{"compound": "monoclinic BaErFe4O7", "space_group": "C2", "method": "r2SCAN+U", "nearest neighbours (Fe–O) [Å]": 1.89, "nearest neighbours (Er–O) [Å]": 2.21, "nearest neighbours (Ba–O) [Å]": 2.75}
{"compound": "monoclinic Nd5Mn2O12", "space_group": "C2/m", "method": "r2SCAN+U", "nearest neighbours (Mn–O) [Å]": 1.88, "nearest neighbours (Nd–O) [Å]": 2.37}